r2SCAN+rVV10 gives BaSe in Pm-3m a net magnetic moment μ of 0.0 Bohr magnetons per atom.
r2SCAN+U predicts that Nb2TiO5 in P63/mmc, no. 194 has a net magnetic moment μ of 0.0 Bohr magnetons per atom.